First-principles data

AlB2-type NbB2 (P6/mmm) | DFT-r2SCAN | shear modulus μ: 212 GPa | Young's modulus: 514 GPa; vs experiment: Young's modulus 637.43 GPa (293 K)
AgFeSiO4 (I-4) | r²SCAN+U | maximum local moment m_max: 3.81 μB | μ0M: 0.00 T | FM stabilisation energy against the most favourable competing order: -6 meV per magnetic atom
CeMnNi4 (F-43m) | DFT-r2SCAN | V/N: 13.8 Å³ per atom
Cu2Th2O7 (Fd-3m) | r²SCAN+U, by a search for non-collinear orders | total magnetic moment allowing for noncollinear order: 0.00 μB per formula unit
Ba2Nb5O9 (P4/mmm) | DFT-r2SCAN | bulk modulus K: 194 GPa
ScSbSe2 (P21/m) | r²SCAN+rVV10 | D_calc: 4.60 g/cm3 | energy relative to competing phases: 83 meV per atom | cohesive energy: 4.32 eV/atom
Ac2NiMnO6 (R-3) | r²SCAN+U | calculated electronic band gap: 1.54 eV
ScGaHfO5 (C2/c) | DFT-r2SCAN | V/N: 11.9 Å³ per atom